Simulation summary

Formula; Space group; Case; Functional; Remark; Result
wurtzite AlN; -; aluminum monovacancy complexed with a carbon-on-nitrogen substitution, net spin 0 μB at charge 0 and 1 μB at charge -1, in a metastable form at charge -1; DD-r2SCAN; "it has rearranged away from the named sites; one charge is never the lowest (negative U); the same atoms are lower as another defect; such values missed their lab check"; "emission linewidth at 0 K for electron capture by the 0 charge state 0.64 eV; emission FWHM at 0 K for hole capture in charge state -1 0.67 eV"
rhombohedral perovskite LaAlO3; -; molybdenum-on-aluminum substitution, with the pure elements as reservoirs; HSE06 hybrid DFT; "a hybrid suits this metal reservoir poorly; not checked against measurements"; "defect formation enthalpy with the Fermi energy at midgap 4.12 eV; ground-state defect charge for E_F − E_V = E_g/2 1 e; formation energy in the +3 charge state with the Fermi level at the valence band maximum -3.32 eV; formation energy in the +2 charge state with the Fermi level at the valence band maximum -1.30 eV; formation energy in the +1 charge state with the Fermi level at the valence band maximum 1.38 eV; formation energy in the 0 charge state with the Fermi level at the valence band maximum 4.69 eV"
oxidative attack of HO2⁻ on the Si–Si bond of the Si(OH)3–SiH(SiH3)2 cluster model of Si in water; -; 3 further explicit waters, etchant at 1 mol/L, multistep oxidation; ωB97M-V/C-PCM//B3LYP-D4; this method missed its lab check; "maximum Gibbs energy rise from the reactants or any minimum to a later transition state at 25 °C 34.3 kJ mol⁻¹; log10 k (Eyring, per bond, k in s⁻¹, 25 °C, 1 M etchant) 6.8"
the reaction CH3OH* → CH3O* + H* on Ir(211) precovered with 9.1 CO per nm²; -; 1.09 nm² cell; RPBE//rev-vdW-DF2; the reactant is unbound in this method, so this means little; activation energy (E_a) relative to the adsorbed reactant state 0.93 eV
HfZrO4; Pc; iron-on-hafnium substitution, polar orthorhombic phase, Hf and Zr in alternate (001) planes, charge +1, spin 5/2, about C1 symmetry, nucleus: Zr with 7 O at 2.03 to 2.25 Å, 3.31 Å from the atom with the most spin; HSE06 hybrid DFT; "hardly checked against measurements for such a metal; a lower, rearranged state exists; the isotropic part is numerically unsure by about 3 MHz; the isotropic part lacks core polarization"; "A(⁹¹Zr) principal value (smallest in magnitude) -1.72 MHz; A(⁹¹Zr) principal value (middle in magnitude) -1.75 MHz; ⁹¹Zr principal hyperfine coupling constant of largest magnitude -2.77 MHz"
an O vacancy with added N near the interface of amorphous ZrO2 on amorphous SiO2; -; 1.2 Å into the amorphous ZrO2 from interface 1; HSE06 hybrid DFT; "one site in one model; this method missed its lab check"; 14N isotropic hyperfine interaction at the main spin-bearing atom, charge state 0 19.0 MHz
reaction Ni(iPr-amd)2(g) + 2 SiH2I2(g) → NiSi2(s) + 2 CH3CH(CH3)NCHCH3(g) + 2 C2H2(g) + 2 HCN(g) + 3 H2(g) + 4 HI(g); -; iPr-amd: N,N'-diisopropylacetamidinate; optB88-vdW//rev-vdW-DF2; this method missed its lab check, putting depositions too far uphill; "reaction energy from total electronic energies 10.94 eV; free energy of reaction, ΔG_r, at 200 °C and a partial pressure of 1 bar for each gas 2.59 eV; free energy of reaction, ΔG_r, at 300 °C and a partial pressure of 1 bar for each gas 1.13 eV; free energy of reaction, ΔG_r, at 400 °C and a partial pressure of 1 bar for each gas -0.33 eV"
the reaction N2H4* + Cl* → NH2NH* + HCl* on Mo(110) precovered with 5.3 Cl per nm²; -; 1.12 nm² cell; harmonic transition-state theory on RPBE//rev-vdW-DF2; the layer rearranges into a higher form than its reference, and a lower one may exist; "log10(k_f/s⁻¹) at 200 °C, per site at unit coverages 4.1; log10(k_f/s⁻¹) at 300 °C, per site at unit coverages 5.8; log10(k_f/s⁻¹) at 400 °C, per site at unit coverages 7.1"
bixbyite In2O3; -; silicon-on-indium substitution complexed with a magnesium-on-indium substitution, charge +1, spin 1/2, on the In site with 6 O at a mean 2.18 Å and the In site with 6 O at a mean 2.19 Å, about C1 symmetry, nucleus: Mg with 5 O at 2.06 to 2.15 Å, part of the defect, 2.13 Å from the atom with the most spin; HSE06 hybrid DFT; "a lower, rearranged state exists; the isotropic part lacks core polarization"; "²⁵Mg isotropic hyperfine coupling constant 2.34 MHz; anisotropic ²⁵Mg hyperfine coupling constant b (A∥ = a + 2b) -0.27 MHz"
bare TiN(100); -; one impact of a neutral 5 eV Cl atom, incident along the normal, aimed at a point 0.1 Å from the highest Ti atom, on a line that passes 0.10 Å from Ti 0.2 Å below the top and 0.10 Å from N 2.2 Å below the top, slab at 0 K, at the moment of the greatest force on the projectile; RPBE on r2SCAN geometries; "not checked against measurements; one trajectory, not a mean"; potential energy V (zero for the slab at rest with the projectile far away) 3.94 eV
RhAl; Pm-3m; in tension along [110], other stresses relaxed; r2SCAN meta-GGA; past the first instability in r2SCAN; "dilatation at 25% applied strain in tension 16.4 %; dilatation at 27.5% applied strain in tension 18.3 %; dilatation at 30% applied strain in tension 20.2 %"
GaAl7N8; Cm; iridium-on-gallium substitution, an ordered alloy; r2SCAN with HSE06 band edges; such peaks were too low in GaN; luminescence band maximum for radiative capture of an electron by the defect with charge +1 2.25 eV
amorphous mixed oxide of indium, gallium and zinc in the atomic proportions 10:1:1; -; O atom (bonded to 4 In at 2.07 to 2.30 Å), defect-free, quenched sample 5; r2SCAN with semicore states; "such values missed their lab check; a learned potential made the glass"; ¹⁷O NMR quadrupolar coupling parameter C_Q -2.64 MHz
H* on Si-terminated IrSi(011) (b < a < c) pre-covered with 5.1 F nm⁻²; -; 1.57 nm² cell; r2SCAN+rVV10//rev-vdW-DF2; the same calculation in rev-vdW-DF2 missed its lab check on clean surfaces; "formation energy E_f with respect to gaseous H2 -0.76 eV; change in adsorption energy relative to the clean surface (positive = weaker binding) -0.23 eV"
third transition state in the aqueous cleavage of the Si-N bond of Si(NH2)F2-NHSiH3 (a cluster model of silicon nitride) by F⁻ with NH4⁺; -; "3 further explicit waters, etchant at 1 mol/L, its parts already together, associative path; at this point: Si-O forms and H transfer"; ωB97M-V/SMD//B3LYP-D4; -; "Si–N(leaving group) Wiberg bond index 0.77; IAO partial charge of the central Si 1.93 e; partial charge on the leaving nitrogen from intrinsic atomic orbital analysis -1.18 e; forming-bond Si–O Wiberg index 0.09"
monoclinic HfO2; P2_1/c; sulfur-on-oxygen substitution complexed with a fluorine-on-oxygen substitution, in its lowest form at each charge; HSE06 hybrid DFT; not checked against measurements; "ΔE_f (q = -1, E_F = E_VBM) at a hydrostatic volume change ΔV/V_0 = -1.5% 264 meV; ΔE_f (q = -1, E_F = E_VBM) at a hydrostatic volume change ΔV/V_0 = +1.5% -222 meV; ΔE_form (-2% biaxial strain, (001) plane, q = -1, E_F at VBM) 332 meV; ΔE_form (+2% biaxial strain, (001) plane, q = -1, E_F at VBM) -341 meV; change in defect formation energy at -1% strain under uniaxial stress along [100], charge state -1, Fermi level at the VBM 141 meV; change in defect formation energy at +1% strain under uniaxial stress along [100], charge state -1, Fermi level at the VBM -135 meV"
Pt(111) with no preadsorbed species; -; band of the antisymmetric Ru-O stretch of O bonded to Pt and Ru (one mode per cell) at the reacting site after the step RuO4 → RuO3* + O*, 1.1 nm² cell; r2SCAN+rVV10; "such values missed their lab check in r2SCAN+rVV10; the product may have lower forms"; harmonic frequency 715 1/cm
gas-phase ion-pair formation e⁻ + Ni(OH)(hfac) → Ni(OH)⁺ + hfac⁻ + e⁻; -; hfac: hexafluoroacetylacetonato; ωB97M-V//ωB97X-D3(BJ); not checked against measurements; minimum energy thermochemically required for the reaction at 0 K 8.68 eV
sapphire (Al2O3); -; hydrogen in an interstitial position complexed with a gallium-on-aluminum substitution, charge 0, spin 1/2, about C3 symmetry, nucleus: H with 1 Ga at 1.86 Å, 1 Al at 1.96 Å and 6 O at 2.02 to 2.07 Å, part of the defect and with the most spin; HSE06 hybrid DFT; this charge is never the stable one; "¹H Fermi contact coupling 1382 MHz; ¹H anisotropic hyperfine constant b (A∥ = a + 2b) 8.03 MHz; spin density integrated over the atom's Voronoi cell 0.639 electrons; PAW-sphere s spin population of the atom 0.358 electrons; PAW-sphere p spin population of the atom 0.001 electrons"
reaction C2* → 2 C* on Ru/Si-terminated CsCl-type RuSi(110) precovered with 12.3 Si per nm²; -; 0.97 nm² cell; optB88-vdW//rev-vdW-DF2; "the same calculation in rev-vdW-DF2 missed its lab check on clean surfaces' barriers; the surface itself rearranges; the saddle has no imaginary mode on a rigid slab"; activation energy (E_a) relative to the adsorbed reactant state 1.29 eV
normal Al–O bond near the Al2O3/GaN interface on the (0001) face; -; 1.1 Å into the amorphous Al2O3 from interface 2, the N face, (000-1), of GaN against Al2O3, total charge 0, reaction: Al-O + H2 → Al-H + H-O; r2SCAN + harmonic transition-state theory; "one path at one site in one model; only H's modes are counted, with one too many at the saddle; no tunnelling; not checked against measurements"; "KIE (k_H/k_D) of the forward reaction at 125 °C 0.8; KIE (k_H/k_D) of the forward reaction at 400 °C 1.0; hydrogen-to-deuterium isotope effect on the backward reaction rate at 125 °C 1.2; hydrogen-to-deuterium isotope effect on the backward reaction rate at 400 °C 1.1"
the first intermediate in the aqueous oxidation of the Ge-Ge bond of GeH2(OH)-GeH3 (a cluster model of germanium) by H2SO5; -; "3 further explicit waters, etchant at 1 mol/L, its parts already together, multistep oxidation; at this point: adduct"; ωB97M-V/SMD//B3LYP-D4; -; "Ge-Ge Wiberg bond order (bond to the leaving group) 0.98; IAO partial charge of the central Ge 0.65 e; partial charge on the leaving germanium from intrinsic atomic orbital analysis 0.30 e"
a-In-Ga-O (cation ratio In:Ga = 1:5); -; "O atom (of a hydroxyl; neighbours Ga at 1.87 Å (which has 5 O), In at 2.19 Å (6 O); H at 1.040 Å; 1.04 Å from the defect) at interstitial H (charge +1; as a hydroxyl; nearest metals Ga at 2.3 Å, Ga at 2.5 Å, In at 2.5 Å, Ga at 2.6 Å and Ga at 3.0 Å), 1 eV broadening, energy scale calibrated to ZnO's measured peak"; r2SCAN with half a core hole; "such values missed their lab check; a learned potential made the glass"; "O K-edge absorption threshold (taken at a cross-section of 0.25 Mb) 533.27 eV; O K-edge XAS centroid (528–548 eV) 540.43 eV; 1st peak energy in O K-XANES (of 4 peaks) 535.1 eV; O K-edge absorption peak energy (2nd of 4 peaks) 538.6 eV; oxygen K-edge NEXAFS peak position (3rd peak out of 4) 541.8 eV; position of the 4th of 4 absorption peaks at the O K edge 545.2 eV"
Rh; Fm-3m; brittle cleavage on a (111) plane containing an interstitial helium layer, 4.0 He per nm² or 1 per 4 primitive cells of the plane, neutral cell, cut between atomic planes 2.19 Å apart; r2SCAN meta-GGA; r2SCAN probably overstates the clean faces' magnetism; "traction at a rigid opening displacement of 0.25 Å 14.3 GPa; traction at a rigid opening displacement of 0.45 Å 16.9 GPa; traction at a rigid opening displacement of 0.65 Å 16.2 GPa; traction at a rigid opening displacement of 0.9 Å 13.7 GPa; traction at a rigid opening displacement of 1.4 Å 8.21 GPa; traction at a rigid opening displacement of 2.2 Å 3.11 GPa"
reaction Cu(P(CH3)3)Cp(g) + 1/3 (CH3)2NNH2(g) → Cu(s) + CpH(g) + P(CH3)3(g) + 1/3 CH3NCH2(g) + 1/6 N2(g); -; -; ωB97M-V with measured sublimation enthalpies; this method missed its lab check; ΔH_298K for the reaction -0.19 eV
a 3-atom Pd cluster on monolayer MoTe2; -; lowest form found, unreacted with the surface; DFT (PBEsol); "the same calculation in r2SCAN+rVV10 missed its lab check; a much lower form may have been missed; rests on an intact structure that is metastable against reacting with the surface"; "average adatom–adatom binding energy per atom of the cluster, isolated-adatom reference (positive = attractive) 0.13 eV; energy required to detach a single atom from the cluster onto the bare surface as an isolated adatom 0.59 eV; per-atom energy with the bulk metal as zero 1.36 eV; cohesive energy per atom of the adsorbed cluster, including its bonding to the surface, vs. free atoms (positive = bound) 3.09 eV"
amorphous mixed oxide of indium, gallium and zinc in the atomic proportions 3:1:1; -; "O atom (bonded to 1 In and 3 Zn; 3.93 Å from the defect) at an O vacancy with one H 3.6 Å away (charge -1; as H on metal; the missing O was bonded to 2 In and 1 Zn; the metals nearest to the vacant site are In at 1.6 Å, In at 2.1 Å, In at 2.2 Å, Zn at 2.6 Å and Zn at 3.1 Å)"; r2SCAN meta-GGA; "not checked against measurements; a learned potential made the glass; it may ionize in a larger cell; metals trap two of the electrons, and in HSE06 such forms are almost never as stable as charge +1; without the cell's charged background, about 0.2 eV higher per unit of positive charge; with the core hole its sign may differ"; "O 1s BE shift (initial state only) vs. mean O BE of the defect-free film -0.19 eV; ΔE_B(O 1s, initial state) with respect to the same site in the defect-free cell -0.04 eV"
sixfold-coordinated site on ScF3(100); -; reaction Sc* + 3 F* + 3 H(Me2amd)(g) → Sc vacancy + Sc(Me2amd)3(g) + 3 HF(g) (Me2amd = N,N'-dimethylacetamidinate) at a top Sc atom (originally bonded to 6 F), 1.62 nm² cell; RPBE//r2SCAN+rVV10; "r2SCAN+rVV10 missed its lab check on which materials etch; includes a rearrangement of the surface; the vacancy's form may be peculiar to r2SCAN+rVV10"; ΔE_overall per atom removed 6.02 eV
hydroxylated monoclinic ZrO2(-111), with 4.5 bridging OH per nm²; -; "O atom (bonded to C and Si, and to Zr of the surface; accepting an H bond from O) of intact adsorbed SiMe3(OEt), coverage 0.75 per nm²"; r2SCAN on r2SCAN+rVV10 geometries; a bond of the surface opens; "ground-state Bader charge of O -1.38 e; Bader charge on O in the core-hole state, including the charge of the hole -0.81 e; adsorbate's uptake of Bader electrons in response to core ionisation (overstates the charge transfer) 0.12"
amorphous mixed oxide of indium, gallium and zinc in the atomic proportions 1:3:2; -; "O atom (neighbours Ga at 1.84 Å (which has 3 O), Ga at 1.88 Å (4 O), Zn at 2.02 Å (4 O); 3.26 Å from the defect) at an O vacancy with one H 3.9 Å away (charge 0; as H on metal; the missing O was bonded to 2 Ga and 1 Zn; the metals nearest to the vacant site are Zn at 1.4 Å, Ga at 1.9 Å, Ga at 2.3 Å, Zn at 3.1 Å and Zn at 3.7 Å)"; LAK on r2SCAN geometries; "a learned potential made the glass; this form is never the stable one in HSE06"; "integrated s spin density within the atom's PAW sphere 0.004 electrons; atomic p spin population (PAW sphere) 0.056 electrons"
•N=Si2 center near the Si3N4 interface with polar Al0.25Ga0.75N surfaces; -; 2.8 Å into the amorphous Si3N4 from interface 1, the metal face, (0001), of Al0.25Ga0.75N against Si3N4; HSE06 hybrid DFT; "one site in one model; this method missed its lab check"; (0/-1) charge transition level above the VBM of Al0.25Ga0.75N 1.48 eV
SiC (polytype 4H, P63mc) with 3.8×10²⁰ cm⁻³ of Te impurities at 0.781% occupancy of the C sublattice; -; periodic array of neutral dopants, site beside 4 Si (hexagonal), at the undoped r2SCAN lattice, site symmetry m, no spin-orbit coupling; LAK on r2SCAN geometries; "not checked against measurements; another form is close in energy, and other methods may prefer it"; "calculated average second-lowest impurity-band energy in the gap above the valence-band edge 2.26 eV; calculated bottom of the second-lowest impurity band in the gap above the valence band edge 2.03 eV; calculated top of the second-lowest impurity-state band lying in the gap relative to the valence band maximum 2.38 eV; fractional occupancy of the second-lowest impurity band within the band gap 100 %; fraction of the second-lowest impurity band in the gap localized on Te 6 %; localization on the atoms neighbouring Te of the second-lowest in-gap impurity band 25 %"